{"formula": "DyBiTe", "sg": "P4/nmm", "xc": "r²SCAN+rVV10", "remark": "4f levels left out", "calculated band gap Eg [eV]": 0.00}
{"formula": "Sr2SeS", "sg": "R-3m", "xc": "DFT-HSE06", "calculated band gap Eg [eV]": 3.16}